compound; space group; method; frequency of the lowest Γ-point optical mode (negative values denote imaginary frequencies) [cm^-1]
rhombohedral ordered Cd0.75Zn0.25S0.25Te0.75; R3m; Stillinger-Weber (force field); 37.90
Tl2PBi; I-42d; PET-OMAD-S (machine-learned potential); 17.59